Simulation summary

With r²SCAN, we obtain for a platinum dopant on an yttrium site in YAl3N4 [#8] (alloy with an ordered atomic arrangement) a r_min(Pt–N), charge state q = -1 of 1.97 Å, a distance of the Pt atom from the lattice site, charge -1 of 0.63 Å, a r_min(Pt–N), charge state q = -2 of 2.03 Å and a distance of the Pt atom from the lattice site, charge -2 of 0.65 Å.